Simulation summary

compound	symmetry	functional	remark	mixing energy relative to LaScO3 and LaYO3 in the Pnma structure [meV per atom]
La2YScO6 (lanthanum yttrium scandium oxide)	P21/c	r2SCAN	doubtful: it includes the strain energy of another functional's geometry	12.17
La4Y3ScO12 (lanthanum yttrium scandium oxide)	P-1	PBEsol	-	10.11